crystal; symmetry; functional; result
BiCuSe2 (bismuth copper selenide); #166; hybrid DFT (HSE06); "theoretical min. direct gap 1.07 eV; density ρ 7.91 g cm⁻³; energy relative to competing phases 87 meV per atom"
CdTi(BO3)2; #163; hybrid DFT (HSE06); theoretical min. direct gap 4.50 eV